Q: What does DFT-r2SCAN give for Ti2TcFe (Fm-3m, cubic)?
A: The E_form of the lowest-energy stoichiometric antisite pair is 0.10 eV.

Q: What does DFT-HSE06 give for Mg2HgSe3 (Cc, monoclinic)?
A: The formation energy is -1.04 eV/atom.